Calculated properties

Q: What does PET-MAD-S 1.6 (machine-learned potential) give for orthorhombic NbWMoReS8 [Pmm2, No. 25] (remark: doubtful: it includes the strain energy of another functional's geometry)?
A: The mixing enthalpy with respect to Pmm2 W2MoReS8 and Pmm2 Nb2MoReS8 is -7.822 meV per atom.